Simulation summary

| formula | space group | system | method | remark | result |
|---|---|---|---|---|---|
| TaW3S6Te2 | P3m1 | I-for-Te substitution (9-fold site), 1 in 6 | optB88-vdW | doubtful | density of states within about 0.4 eV of the Fermi energy 0.182 states/eV per atom |
| ZrTi3N4 | Pm-3m | Pb substituting for Zr, 1 in 4 | BLYP | - | density of states within about 0.4 eV of the Fermi energy 0.422 states/eV per atom |
| Rh2Bi | Fm-3m | neutral Rh interstitial, 24-atom cell | PBEsol | - | density of states within about 0.4 eV of the Fermi energy 0.521 states/eV per atom |
| SnSeTe | - | sheet | RPBE+D3 | - | density of states within about 0.4 eV of the Fermi energy 0.270 states/eV per atom |
| WMoAl10 | P312 | Zn-for-Al substitution (site 1 of 5), 10% Zn | r2SCAN | doubtful | density of states within about 0.4 eV of the Fermi energy 0.294 states/eV per atom |
| ZnAgZr4 | Cmmm | - | PBE | - | density of states within about 0.4 eV of the Fermi energy 0.919 states/eV per atom; mixing energy relative to ZnZr2 and AgZr2 in the I4/mmm structure 15.40 meV per atom |
| TiSn2SSe5 | Cm | - | r2SCAN+rVV10 | - | density of states within about 0.4 eV of the Fermi energy 0.206 states/eV per atom |
| BaCaGa8 | Cmmm | - | rSCAN | - | density of states within about 0.4 eV of the Fermi energy 0.247 states/eV per atom |
| Sn7C | P-43m | - | PBE | - | density of states within about 0.4 eV of the Fermi energy 0.376 states/eV per atom |
| ScCu2N2Cl | P-6m2 | neutral vacant N site, 24-atom cell | r2SCAN | - | density of states within about 0.4 eV of the Fermi energy 0.522 states/eV per atom |
| SnSi2Ge3 | P3m1 | - | PBE | - | density of states within about 0.4 eV of the Fermi energy 0.082 states/eV per atom |
| HfTiN2 | P4/nmm | C-for-N substitution (next to 5 Hf and 1 Ti), 25% C | r2SCAN | - | density of states within about 0.4 eV of the Fermi energy 0.339 states/eV per atom |
| TiTaO4 | I41md | Mn substituting for Ti, 25% Mn | PBEsol | doubtful | density of states within about 0.4 eV of the Fermi energy 0.311 states/eV per atom; electron spin polarization in an energy window around EF 47.46 % |
| LiTiO2 | P4/mmm | H-for-O substitution (next to 4 Li and 2 Ti), 1 in 16 | PBEsol | - | density of states within about 0.4 eV of the Fermi energy 0.332 states/eV per atom |
| TiNbCN | P-1 | neutral Ti antisite on the Nb site, 32-atom cell | PBEsol | - | density of states within about 0.4 eV of the Fermi energy 0.346 states/eV per atom |
| Si6CGe5 | Cm | Sn-for-Si substitution (site 3 of 6), 1 in 18 | PBEsol | - | density of states within about 0.4 eV of the Fermi energy 0.102 states/eV per atom |